DFT results

[r2SCAN+rVV10] cubic Mn2CoAl (F-43m, No. 216), point defect Ru_Co, substitution level 1/8: substitutional energy = -0.30 eV